First-principles data

Task: estimate the HISS result for a regular Al-O bond near the interface of amorphous Al2O3 on amorphous In3GaZn2O8 (0.0 Å into the amorphous Al2O3 from interface 1, total charge 0, reaction: among the atoms of Al-O + HF, a step that breaks Zn-O, Zn-O, O-H, O-Al and Al-O and forms Ga-O, Zn-O, Zn-O, Zn-O, O-H and Al-O) (remark: one path at one site in one model; a more direct path may be much lower; may include a change elsewhere in the stack; not checked against measurements).
Answer: E_TS relative to neutral site + HF(g) 0.75 eV